Relaxed structures from a DFT study of S on O's site next to interstitial O in SiO2 (P3221)

They can include metastable forms, forms that only their symmetry keeps from distorting, and reference structures, such as a clean host or a free molecule. Many lattices were held, and may come from another functional. Learned potentials proposed many of the starting structures, and made any amorphous part.

A supercell with the defect (96 O, 1 S and 48 Si atoms, charge -1, net moment 1 μB), relaxed in HSE06:
145
Lattice="-12.2981 4.2602 0 -2.4596 -12.7805 0 7.3788 4.2602 10.8321" pbc="T T T"
Si -11.086 -2.033 0.033
Si -3.634 -6.217 0.057
Si -13.343 -6.162 0.15
O -4.624 -10.297 0.562
O -4.649 -1.791 0.636
O -7.158 -6.02 0.681
O -9.648 -1.811 0.702
O -12.04 2.525 0.669
O -7.093 2.466 0.665
O -2.244 -5.878 0.775
O -9.578 -7.081 0.884
O -11.94 -5.952 0.893
O -4.695 -6.751 1.145
O -12.177 -2.554 1.084
O -7.138 -2.473 1.097
O -2.193 -2.51 1.138
O -9.58 1.718 1.086
O -2.167 -10.906 1.213
O -4.609 1.816 1.162
Si -3.668 -10.762 1.771
Si -10.817 -6.66 1.831
Si -6.132 -6.511 1.822
Si -8.573 -2.277 1.815
Si -3.644 -2.282 1.794
Si -11.009 1.971 1.786
Si -6.064 2.011 1.816
Si -1.245 -6.526 1.883
O -11.472 -8.032 2.387
O -2.005 -7.85 2.436
O -11.538 0.59 2.419
O -1.696 0.606 2.382
O -6.615 -7.903 2.466
O -8.989 -3.662 2.472
O -4.169 -3.646 2.464
O -6.524 0.616 2.459
O -3.768 -9.664 2.948
O -3.552 -1.158 2.948
O -8.451 -1.071 2.879
O -10.292 -5.748 2.997
O -6.027 -5.404 2.989
O -1.078 -5.413 3.04
O 1.41 -1.209 2.98
O -6.006 3.115 2.988
Si -2.828 -8.553 3.639
Si -7.506 -8.549 3.644
Si -5.09 -4.269 3.635
Si -0.115 -4.275 3.638
Si -7.512 0.01 3.58
Si -2.601 -0.019 3.566
Si -9.945 4.216 3.579
Si -9.912 -4.244 3.711
S 0.364 -8.012 3.852
O -3.541 1.095 4.243
O 1.414 1.118 4.181
O -8.432 1.167 4.224
O -6.023 -3.141 4.298
O -1.07 -3.131 4.26
O -8.415 -7.458 4.363
O -3.72 -7.437 4.378
O -9.914 -2.724 4.628
O -1.64 -0.623 4.712
O -1.95 -9.295 4.775
O -4.128 -4.885 4.776
O 0.872 -4.788 4.801
O -6.611 -0.626 4.754
O -4.076 3.587 4.758
O -9.009 3.656 4.769
O -8.933 -4.899 4.86
Si -6.128 -1.999 5.431
Si -1.153 -1.996 5.397
Si -3.589 2.205 5.409
Si 1.25 2.187 5.379
Si -8.495 2.27 5.399
Si -8.51 -6.292 5.47
Si -3.622 -6.249 5.467
Si 1.553 -6.03 5.59
O -2.107 -6.064 5.982
O -4.673 -1.751 6.081
O 0.291 -1.745 6.059
O -2.14 2.427 6.063
O -7.043 2.468 6.062
O 2.68 2.466 6.064
O -7.058 -6.086 6.151
O -2.195 -2.46 6.539
O 0.296 1.595 6.545
O 0.409 -6.669 6.569
O 2.722 -5.495 6.589
O -7.16 -2.439 6.583
O 2.784 -2.45 6.553
O -4.597 1.722 6.572
O -7.108 5.994 6.592
O -4.556 -6.619 6.729
Si -1.076 -6.496 7.152
Si 1.325 -2.251 7.188
Si -3.638 -2.232 7.216
Si -1.121 1.95 7.218
Si -6.037 2.002 7.231
Si 3.728 2.001 7.198
Si -6.042 -6.456 7.331
Si -8.51 -2.125 7.404
O -1.586 -7.871 7.827
O 0.859 -3.668 7.785
O 3.194 -7.809 7.883
O -4.138 -3.606 7.888
O -6.545 0.646 7.936
O -1.66 0.619 7.937
O 3.231 0.624 7.873
O -4.017 4.926 7.997
O -1.087 -5.353 8.3
O -0.991 3.135 8.303
O 3.809 3.143 8.337
O -5.949 3.168 8.339
O 1.372 -1.158 8.374
O -3.564 -1.113 8.372
O -6.055 -5.288 8.454
O 4.114 -5.512 8.716
Si -0.11 -4.243 8.932
Si 2.269 -8.501 9.005
Si 2.287 -0.001 9.016
Si -0.078 4.282 8.967
Si -5.047 -4.195 9.086
Si -2.64 0.009 9.061
Si -5.042 4.284 9.06
Si -7.362 0.038 9.189
O -0.972 -3.01 9.484
O 1.338 1.136 9.644
O -1.033 5.397 9.629
O 1.296 -7.4 9.667
O -3.589 1.156 9.66
O -6.008 5.421 9.664
O 3.938 -3.1 9.766
O -5.87 -3.019 9.812
O 0.765 -4.873 10.133
O 0.835 3.656 10.139
O -4.093 -4.896 10.175
O -1.756 -0.637 10.243
O 3.207 -0.611 10.189
O -4.178 3.639 10.25
O 5.663 3.644 10.165
O -6.359 -0.471 10.344
Si 1.28 -6.249 10.793
Si -1.172 -2.048 10.76
Si 1.278 2.259 10.803
Si 6.194 2.274 10.826
Si -1.148 6.493 10.81
